With LAK on r2SCAN geometries, we obtain for an O atom (bonded to 1 Ga and 3 Zn; to 1 In, 1 Ga and 2 Zn without the defect; 2.19 Å from the defect) at an O vacancy holding one H (charge -1; as H on metal; the missing O was bonded to 1 In, 2 Ga and 1 Zn; nearest metals Ga at 1.8 Å, In at 2.5 Å, Ga at 2.5 Å, Zn at 2.7 Å and Zn at 2.9 Å) in InGaZnO₄ (amorphous, low density, 5.53 g/cm³) (remark: such values missed their lab check; a learned potential made the glass; it may ionize in a larger cell; metals trap two of the electrons, and in HSE06 such forms are almost never as stable as charge +1; includes a lasting rearrangement of the glass) a C_Q (e²qQ/h) of ¹⁷O of 3.24 MHz.